Task: estimate the EAM (force field) result for AlNi(11-20) surface (space group R-3m) (8.2 Å thick film).
Answer: surface energy 1.7 J/m²

Task: estimate the revPBE+D3(BJ) result for ordered CdS0.5Se0.5(11-20) surface (space group P3m1) (4.3 Å thick film).
Answer: electron affinity 3.6 eV

Q: What does LDA give for a Vac_N^{×} center in Hg2MgN2 (space group P-3m1) (simulation box of 35 atoms)?
A: The density of states within about 0.4 eV of the Fermi level is 0.396 states/eV per atom.

In the lab, Al2O3 (amorphous) shows an electron affinity of 3 eV.
Q: What does HSE06 give for Rh2O3(II)-type Al2O3(100) surface (3.5 Å thick film)?
A: The electron affinity is 2.6 eV.